DFT results

With DD-RSH-CAM, we obtain for Pdᵢ in monoclinic Al₇GaN₈ in Cm (ordered alloy) a shortest Pd–N bond length, q = +4 of 2.05 Å, a shortest Pd–N bond length, q = +3 of 2.11 Å, a shortest Pd–N bond length, q = +2 of 2.09 Å, a shortest Pd–N bond length, q = +1 of 2.03 Å, a shortest Pd–N bond length, q = 0 of 2.03 Å and a shortest Pd–N bond length, q = -2 of 2.00 Å.